DFT results

At the DD-PBE0 on HSE06 geometries level, Zr on Hf's site next to interstitial Cu in monoclinic HfO2 [P21/c] (charge +2, spin 1/2, about C1 symmetry, nucleus: O with 1 Cu at 1.91 Å, 2 Hf at 2.15 to 2.18 Å and 1 Zr at 2.23 Å, 1.91 Å from the atom with the most spin) shows a ¹⁷O isotropic hyperfine coupling constant of -39.4 MHz, an anisotropic part b of the ¹⁷O hyperfine interaction (A∥ = a_iso + 2b) of -16.7 MHz and a spin density integrated over the atom's Voronoi cell of 0.093 electrons.
At the r2SCAN on HSE06 geometries level, nitrogen on the oxygen site complexed with yttrium on the titanium site in anatase TiO2 (charge +1, spin 1/2, about Cs symmetry, nucleus: Y with 5 O at 2.12 to 2.26 Å and 1 N at 2.42 Å, part of the defect, 2.42 Å from the atom with the most spin) (remark: the isotropic part lacks core polarization) shows an isotropic part of the ⁸⁹Y hyperfine tensor of 5.69 MHz and an anisotropic ⁸⁹Y hyperfine parameter b (A∥ = a + 2b) of -0.61 MHz.
According to HSE06-D3(BJ)//r2SCAN+rVV10, the reaction O-H* + Ta(NMe2)5 → O-Ta(NMe2)4* + HNMe2 (first ligand exchange) on amorphous SiO2 with 4.1 OH per nm² (1.45 nm² cell) (remark: not checked against measurements; one patch of a glass that a learned potential made) has a reactant Ead (negative for exothermic adsorption) of -1.28 eV, a ΔE from infinitely separated reactants to infinitely separated products of -1.65 eV, a final-state energy with the by-product desorbed, referenced to the isolated reactants (best site found) of -2.12 eV, an energy of reaction with all products still adsorbed, relative to the isolated reactants of -1.86 eV and a ΔE for desorption of the volatile product of 0.21 eV.
According to transition-state theory on RPBE//r2SCAN+rVV10, the reaction Ta-N-H* + BCl3 → Ta-N-BCl2* + HCl (next cycle's ligand exchange; following N-H* + TaCl5 → N-TaCl4* + HCl and then N-TaCl4* + NH3 → N-TaCl3(NH2)* + HCl and then N-TaCl3(NH2)* + NH3 → N-TaCl2(NH2)2* + HCl and then N-TaCl2(NH2)2* + NH3 → N-TaCl(NH2)3* + HCl and then N-TaCl(NH2)3* + NH3 → N-Ta(NH2)4* + HCl; the grafted Ta is bonded to one NH of the surface) on β-Si3N4(0001) (NH2: 6.0/nm², NH: 6.0/nm²) (1.50 nm² surface cell) (remark: r2SCAN+rVV10 missed its lab check on barriers) has a log10(k/s⁻¹) from the adsorbed state at 100 °C of 0.8, a log10(k/s⁻¹) from the adsorbed state at 200 °C of 3.3, a log10(k/s⁻¹) from the adsorbed state at 300 °C of 4.9 and a log10(k/s⁻¹) from the adsorbed state at 400 °C of 6.0.